When C substituting for Si neighboring a H interstitial in β-N4Si3 (net spin 0 μB at charge -1 and 1 μB at charge -2) is calculated with HSE06 (remark: it has rearranged away from the named sites; one charge is never the lowest (negative U)), the mass-weighted displacement ΔQ between the charge states (-1/-2) is 3.57 amu^½ Å and the largest displacement of an atom between the charge states (-1/-2) is 0.64 Å.